Calculated properties

CdAl4O7 (C2/c) by DFT-HSE06 -> electronic dielectric constant 2.78, index of refraction 1.67, birefringence δ 0.039, reflectance in the transparent region below the gap 0.063, high-frequency polarizability α∞ 13.0 Å³ per formula unit
Ba7Ti2Ta4O21 (R-3m, #166) by DFT-HSE06 -> electronic dielectric constant 4.32, index of refraction 2.08, birefringence δ 0.117, reflectance in the transparent region below the gap 0.123, high-frequency polarizability α∞ 59.8 Å³ per formula unit
Hg2As3Br (C2/c, #15) by r2SCAN + spin-orbit coupling (remark: The undoped crystal's own electrons and holes change the coefficient by 10 μV/K or more up to 10¹⁸ per cm³ at 900 K, and the second set's often at heavier doping and lower temperature too. Those values hang on the gap, and on giving electrons and holes the same relaxation time. r2SCAN usually makes a gap too narrow. HSE06 gives these bands a gap of 1.45 eV) -> carrier concentration n = p in the undoped material at 600 K 1.1e+15 per cm³, carrier concentration n = p in the undoped material at 900 K 1.1e+17 per cm³
KCaUCl6 (P-31c) by r2SCAN+U -> specific heat at constant volume at 298 K 0.405 J g⁻¹ K⁻¹